{"compound": "an isolated pair of neutral H atoms", "system": "lowest electronic state found, relative to the separate atoms", "method": "scalar-relativistic r2SCAN", "remark": "not checked against measurements", "interatomic potential at 0.25 Å [eV]": 15.44, "interatomic potential at 0.3 Å [eV]": 8.205, "interatomic potential at 0.35 Å [eV]": 3.603, "interatomic potential at 0.4 Å [eV]": 0.588, "interatomic potential at 0.45 Å [eV]": -1.414, "interatomic potential at 0.5 Å [eV]": -2.744}